DFT results

ScMnAsO in P4/nmm; r2SCAN meta-GGA; shear elastic modulus: 25.1 GPa; modulus of elasticity: 68.5 GPa; negative ratio of transverse to axial strain: 0.37; density ρ: 5.14 g/cc; inverse volume compressibility: 83.8 GPa; elastic anisotropy (universal index): 7.5
lithium gallium bromide (LiGaBr3) in P21/m, no. 11; r2SCAN+rVV10; shear elastic modulus: 10.9 GPa; modulus of elasticity: 27.3 GPa; negative ratio of transverse to axial strain: 0.25; density ρ: 3.97 g/cc; inverse volume compressibility: 18.0 GPa; elastic anisotropy (universal index): 0.16